First-principles data

harmonic transition-state theory on optB88-vdW//rev-vdW-DF2 gives SiCl3OC(CH3)(CHC(CH3)(O))* → acac* + SiCl3* on Co/Si-terminated CoSi(100) (acac: acetylacetonate) (remark: the same calculation in rev-vdW-DF2 missed its lab check on barriers; a lower, chelated state may have been missed; only an estimate, as no saddle converged) a lg(k_fwd/s⁻¹) at 200 °C of 5.3, a lg(k_fwd/s⁻¹) at 300 °C of 6.7 and a lg(k_fwd/s⁻¹) at 400 °C of 7.7.
r2SCAN+rVV10 gives wurtzite Al0.75Sc0.25N:Ti with 12.5% cation-site substitution and 4.17% of cation sites vacant for charge compensation (fully relaxed, single Al28Sc12Ti6N48 SQS, single domain) a clamped-ion elastic constant C33 of 352 GPa.
ωB97M-V//ωB97X-D3(BJ) predicts that the dissociation of an isolated IrOF4 molecule into IrF4 and O⁻ upon capture of a free electron (remark: not checked against measurements; unsure, as CCSD(T) disagrees) has a minimum energy thermochemically required for the reaction at 0 K of 0.97 eV.
vdW-DF2 predicts that HBr on H-covered Co(0001) (θ_H = 1 ML, fcc hollows) (coverage 1.19 × 10¹⁴ cm⁻², molecular state) (remark: not checked against measurements) has an E_ad (negative values indicate attraction to the surface) of -0.17 eV.
hybrid DFT (HSE06) gives a vanadium-on-In substitution in zinc indium gallium oxide (ZnInGaO4) (space group R3m, no. 160) (remark: this method missed its lab check) a max. stable charge state q of 2 e and a q_min (lowest stable charge state) of 0.00 e.
RPBE//rev-vdW-DF2 predicts that the reaction Ti(N(CH3)2)2(NH3)(Cp)* → Ti(N(CH3)2)2(Cp)* + NH3* on N/Ti-terminated TiN(100) (remark: this method puts whole depositions too far uphill) has a reaction energy with each species adsorbed separately of -0.94 eV.
r2SCAN+rVV10 predicts that lanthanum-doped Hf0.5Zr0.5O2 in the polar Pca2_1 phase, La on 6.25% of cation sites with compensating V_O on 1.56% of O sites (ε = -1% (biaxial), (001) film, Hf15Zr15La2O63 SQS supercell, uniform P reversal, spacer and polar layers trading places) has an average anion displacement during polarization switching, measured against the cations of 0.536 angstrom and an average dynamical charge per anion along the switching path of -2.00 e.
one-shot HSE06 on r2SCAN+rVV10 orbitals and geometries gives a free-standing (100) film of 3 cation layers cut from monoclinic (P21/c) ZrO2 (bare) (remark: not checked against measurements) a surface energy per unit area (mean of both faces) of 2.0 J/m² and an energy above the bulk monoclinic (P21/c) polymorph of 1146.3 meV per cation.
hybrid DFT (HSE06) gives F on C's site in 4H-SiC (space group P63mc) (4H polytype, charge +2, spin 1/2, on the quasi-cubic site of C, about Cs symmetry, nucleus: Si with 4 C at 1.88 to 1.92 Å, 2.9 Å from the atom with the most spin, mean of 2 alike) (remark: this charge is never the stable one; the isotropic part lacks core polarization) a ²⁹Si A-tensor principal component of least magnitude of -15.6 MHz, a middle principal silicon-29 HFC value by magnitude of -16.0 MHz and a ²⁹Si A-tensor eigenvalue of greatest magnitude of -18.1 MHz.
r2SCAN+rVV10 predicts that a substrate-free alpha-Al2O3 film (R-3c corundum) with (0001) orientation and 8 layers of cations (H2O adsorbed on both surfaces at 2 per 20 Å² each, indexed to lattice parameters 4.8, 4.8 and 13.0 Å) (remark: not checked against measurements) has a mean Bader charge of the cations in cation layer 1, counted inward from the surface and averaged over the two faces of 2.50 e, a mean Bader charge of the cations in cation layer 2, counted inward from the surface and averaged over the two faces of 2.52 e, a mean Bader charge of the cations in cation layer 3, counted inward from the surface and averaged over the two faces of 2.52 e and a mean Bader charge of the cations in cation layer 4, counted inward from the surface and averaged over the two faces of 2.52 e.
transition-state theory on rev-vdW-DF2//r2SCAN+rVV10 predicts that the reaction O-[C3H9Si]* + WCl5 → O-WCl4* + [C3H9Si]Cl at a full inhibitor layer of (dimethylamino)trimethylsilane (bound by SiMe3(NMe2) + H* → SiC3H9* + C2H7N; 2.8 per nm²), less one molecule per cell, on amorphous SiO2 with 4.1 OH per nm² (1.45 nm² cell, gas at 10 Pa) (remark: not checked against measurements; an unconfirmed saddle; one patch of a glass that a learned potential made; the slab has a lower form; with estimated vibrations) has a log10 of the net rate per site in s⁻¹ at 250 °C, ignoring competing reactions of -11.6, a log10 of the net rate per site in s⁻¹ at 400 °C, ignoring competing reactions of -9.1 and a log10 of the net rate per site in s⁻¹ at 550 °C, ignoring competing reactions of -7.5.
harmonic transition-state theory on optB88-vdW//rev-vdW-DF2 gives the reaction Mo(PhEt)2* → Mo(cyclo[C(CHCH3)CHCHCHCHCH])(PhEt)* + H* on Mo(110) precovered with 9.1 O per nm² (1.75 nm² cell, PhEt: ethylbenzene) (remark: the same calculation in rev-vdW-DF2 missed its lab check on clean surfaces' barriers; any barrier to entering the layer is left out) a log10(reaction probability per collision from the gas) at 300 °C, site blocking by the layer ignored of 0.0.
ωB97M-V//ωB97X-D3(BJ) gives the gas-phase electron-impact dissociative ionization CF3CHF + e⁻ → H⁺ + CF3CF + 2e⁻ (parent molecule: 1,2,2,2-tetrafluoroethyl radical) (remark: not checked against measurements) a minimum energy thermochemically required for the reaction at 0 K of 17.50 eV.
binary-encounter-Bethe (BEB) theory on Hartree-Fock orbitals with an ωB97M-V threshold gives gaseous Cr(PF3)2 (name: bis(trifluorophosphine)chromium) (remark: not checked against measurements; Hartree-Fock's electronic state may differ from DFT's) a total ionisation cross section σ_ion for 8 eV electrons of 0.223 Å², a total ionisation cross section σ_ion for 10 eV electrons of 0.577 Å², a total ionisation cross section σ_ion for 12 eV electrons of 0.950 Å², a total ionisation cross section σ_ion for 15 eV electrons of 1.65 Å², a total ionisation cross section σ_ion for 20 eV electrons of 3.10 Å² and a total ionisation cross section σ_ion for 30 eV electrons of 7.00 Å².
HSE06-D3(BJ)//r2SCAN+rVV10 with a CCSD(T) cluster correction gives the reaction Cl* + H* → HCl(g) (recombinative desorption) at two bonded surface atoms (Si-Cl and Si-H) on otherwise H-covered Si(110) (1.25 nm² cell) (remark: not checked against measurements) a reaction energy with products at infinite separation of 3.07 eV, a reaction energy, final state = products on the surface before desorption of 2.84 eV and an E_des of the gaseous product of 0.23 eV.
r2SCAN+rVV10 gives the initially clean α-MoO3(010) surface after adsorption of 10.8 HF molecules per nm² (1.29 nm² surface cell) (remark: a rebuilt layer, which a real surface needn't reach; the slab may be too thin) a mean q_Bader(O) before modification, lifted surface O bonded to 2 added H atoms of -0.96 e and a ⟨q_Bader⟩ after modification, lifted surface O bonded to 2 added H of -1.26 e.
rev-vdW-DF2 gives Ti(N(CH3)2)3Cp adsorbed on Si-terminated TiSi(210) (axes b < c < a) (remark: this method missed its lab check on binding energies) a harmonic ΔG_ads at 200 °C, 10 Pa of 0.35 eV, a harmonic ΔG_ads at 300 °C, 10 Pa of 0.66 eV and a harmonic ΔG_ads at 400 °C, 10 Pa of 0.97 eV.
DFT (r2SCAN) predicts that Rh on Ta's site in amorphous Ta2N (mean over sites) (remark: a learned potential made the glass) has a net Bader charge of Rh of -0.46 e, an atomic volume of Rh from Bader analysis of 17.5 Å3, a magnetic moment of the rhodium atom, m(Rh) of 0.0 Bohr magnetons and a nearest-neighbour distance from Rh of 2.09 angstrom.
r2SCAN ΔSCF on r2SCAN+rVV10 geometries gives a surface O atom (bonded to O and 3 Hf; 2.2 Å below the adsorbate-free surface's top heavy atom) beside reacted F2 (split into 2 × F (on Hf)) on bare monoclinic HfO2(-111) (coverage 0.76 per nm²) (remark: its lab check passed, but had no case like this; other products may be lower; less sure, as electrons probably drifted into a level that the hole pulls down) an O 1s binding energy (referenced to the vacuum level of the adsorbate-free surface, calibrated to one measured line) of 537.94 eV, a ΔBE(O 1s) vs. the substrate peak of 2.45 eV and a final-state (screening) contribution to the O 1s binding energy shift from the substrate line of 0.26 eV.
LAK on r2SCAN geometries predicts that a Zn atom (bonded to 4 O; 2.96 Å from the defect) at interstitial H (charge +1; as a hydroxyl; nearest metals Zn at 2.6 Å, Zn at 2.7 Å, Zn at 2.8 Å, Zn at 3.0 Å and Zn at 3.0 Å) in amorphous gallium zinc oxide with an atomic Ga:Zn ratio of 1:5 (remark: such values missed their lab check; a learned potential made the glass; includes a lasting rearrangement of the glass) has a zinc-67 quadrupolar coupling C_Q of 19.1 MHz.
transition-state theory on optB88-vdW//r2SCAN+rVV10 gives the reaction Si(nBu)(OH)3 → C4H11O3Si* + H* (by O-H scission; Si(nBu)(OH)3 = butyltrihydroxysilane) on clean W(110) (1.13 nm² supercell, gas pressure 10 Pa) (remark: r2SCAN+rVV10 missed its lab check on sticking probabilities; with estimated vibrations) a log10 of the rate constant of the reverse reaction in s⁻¹ at 250 °C of -4.6 and a log10 of the reactive sticking coefficient at 250 °C of 0.0.
optB88-vdW//rev-vdW-DF2 gives the reaction AlClI3* → AlClI2* + I* on Al/Co-terminated CoAl(110) (remark: the same calculation in rev-vdW-DF2 missed its lab check; the saddle is mainly another motion than the bond's breaking) an activation barrier relative to the adsorbed reactant of 0.10 eV.
r2SCAN+rVV10//rev-vdW-DF2 gives Ru(PhEt)(chd) adsorbed on Ru(0001) (PhEt: ethylbenzene, chd: 1,3-cyclohexadiene) (remark: the same calculation in rev-vdW-DF2 missed its lab check on binding energies) a harmonic ΔG_ads at 200 °C, 10 Pa of -1.05 eV, a harmonic ΔG_ads at 300 °C, 10 Pa of -0.76 eV and a harmonic ΔG_ads at 400 °C, 10 Pa of -0.48 eV.
PBE0-D3(BJ)//ωB97X-D3(BJ) predicts that the gas-phase dissociative ionization e⁻ + CH3CHFCH3 → CH3CFCH3 + H⁺ + 2 e⁻ (parent molecule: 2-fluoropropane) has a minimum energy thermochemically required for the reaction at 0 K of 17.56 eV.